First-principles data

Calculations on barium aluminum niobate (No. 225) with Hartree-Fock yield a Debye temperature derived from elastic moduli of 552.5 K.
Calculations on TlHHfF6 (No. 1) with DFT (PBEsol) yield a Debye temperature derived from elastic moduli of 104.6 K.
With PET-OMat-S (machine-learned potential), we obtain for Li2Cu3Ni3 (No. 69) a Debye temperature derived from elastic moduli of 384.0 K.
With DFT (PBEsol), we obtain for Mg2NiAg (No. 123) a Debye temperature derived from elastic moduli of 317.0 K.